bare Ru(0001), surface Ru atom (bonded to 9 Ru, and to Si of the adsorbate; level with the adsorbate-free surface's top heavy atom) beside reacted SiMe3Cl (split into C3H9Si (on Ru) and Cl (on Ru)), coverage 0.99 per nm² / PBEsol ΔSCF on r2SCAN+rVV10 geometries (remark: its lab check passed, but had no case like this; other products may be lower) / Ru 3d5/2 core-level binding energy relative to EF (calibrated against one experimental peak) 279.57 eV / ΔEB(Ru 3d5/2) relative to the substrate line -0.42 eV